Calculated properties

Formula & Symmetry & Case & Method & Remark & Classical capture barrier from the configuration-coordinate curves (hole capture at charge 0) [eV] & Marcus capture barrier (hole capture at charge 0) [eV] \\
\hline
monoclinic HfO2 & P21/c & Ba on Hf's site next to F on O's site, on the O site with 3 Hf neighbours at a mean 2.08 Å, net spin 0 μB at charge +1 and 1 μB at charge 0 & DD-r2SCAN & one charge is never the lowest (negative U); the host also self-traps holes; from an extrapolated curve; such barriers missed their lab check, and real ones can be far lower & 0.11 & 0.20 \\